Calculated properties

When K2CdSiSe4 [I-42m] is calculated with DD-RSH-CAM, the calculated smallest direct gap is 4.090 eV.